First-principles data

At the HSE06 hybrid DFT level, ordered Cd0.25Mg0.75Se (space group I-42m) shows a volume of 26.9 Å³ per atom.